Computed values

- amorphous oxide with a metal composition of In:Ga:Zn = 1:1:2, O atom (neighbours Ga at 1.86 Å (which has 4 O), Zn at 2.06 Å (4 O), In at 2.12 Å (6 O), In at 2.23 Å (6 O)), undefected host, quenched structure no. 5: r²SCAN ΔSCF (remark: not checked against measurements; a learned potential made the glass) core-level O 1s binding-energy shift (relative to its element's mean in the defect-free film) 0.44 eV
- monoclinic HfO2(001) on amorphous SiO2, O atom (bonded to 1 Si at 1.62 Å and 1 Hf at 1.98 Å with an angle of 139°; bonded to the added Hf; 2.4 Å into the amorphous SiO2 from the interface) at interstitial Hf (charge 0; 1.1 Å into the amorphous SiO2 from the interface) in a stack: HSE06 ΔSCF (remark: atoms' shifts narrowly missed their lab check; one small model of the interface; includes a wider rearrangement of the stack; atoms move off their sites; includes this model's interface dipole) core-level O 1s binding-energy shift (relative to the mean line inside the monoclinic HfO2 without the defect) 0.03 eV
- Al2O3 on (0001) GaN, O atom (bonded to 3 Al at 1.76 to 1.87 Å; 1.9 Å from the defect's centre; 3.9 Å into the amorphous Al2O3 from the interface at the Ga face (0001) of GaN) at an O vacancy (charge 0; 2.7 Å into the amorphous Al2O3 from the interface at the Ga face (0001) of GaN) in a stack: HSE06 ΔSCF (remark: atoms' shifts narrowly missed their lab check; one small model of the interface; the glass has partly ordered) core-level O 1s binding-energy shift (relative to the same atom without the defect) 0.94 eV
- Cl–Si(100)(2×1) with one Si–Cl bond per dimer atom, O atom (in CH2O2; bonded to C, and to Si of the surface) of reacted HCOOH (inserted into a surface Si-Si bond), areal coverage of 0.85 per square nanometer: HSE06 ΔSCF on r²SCAN+rVV10 geometries (remark: not checked against measurements; other products may be lower) core-level O 1s binding-energy shift (relative to O bonded to C in gaseous HCOOH) -1.53 eV